First-principles data

Compound & Space group & Case & Functional & Result \\
\hline
Ni2AuGa & P4/mmm & - & WC & density of states within about 0.4 eV of the Fermi energy 0.708 states/eV per atom \\
W3OsS4 & P-1 & - & r²SCAN & calculated energy band gap 0.00 eV \\
RuSn2 & I4/mcm & Bi_Ru center, 1 in 8 & SevenNet-0 (machine-learned potential) & substitution energy E_sub 2.46 eV \\
Y2Ni3InGe4 & P-4m2 & - & HSE12 & volume 17.0 Å^3/atom \\